DFT results

The (112̄0) surface of AlBN₂ (P3m1) (film 10.0 angstroms in thickness) was studied in HSE06@PBE, where its calculated E_gap equals 3.7 eV.

Within GGA-PBEsol, the (001) surface of monoclinic ZrO₂ (film 8.0 angstroms in thickness) (remark: doubtful: a label or description may not fit the structure that was computed) is found to have an IP of 7.2 eV.

The (111) surface of Au (Fm-3m) (14.2 Å film) was studied in r²SCAN+D3(BJ), where its density of electronic states g(E) within roughly 0.2 eV on either side of the Fermi level equals 0.279 states/eV per atom.

The (001) surface of CrB-type ScSi (film 10.9 angstroms in thickness) was studied in GGA-PBEsol, where its surface energy equals 1.6 J/m2.